{"compound": "gaseous SeCl(OSiMe3)", "system": "name: chloro(trimethylsiloxo)selenium", "method": "ωB97M-V//ωB97X-D3(BJ)", "remark": "not checked against measurements", "vertical IP [eV]": 8.65, "adiabatic IE [eV]": 8.18, "EA_v [eV]": 0.07, "EA (adiabatic) [eV]": 1.82, "VDE (anion) [eV]": 3.62}
{"compound": "gaseous SiMe2F(NHSiMe3)", "system": "name: fluorodimethyl(trimethylsilylamino)silane", "method": "CCSD(T)//ωB97X-D3(BJ)", "remark": "not checked against measurements", "vertical IP [eV]": 9.48, "adiabatic IE [eV]": 8.70}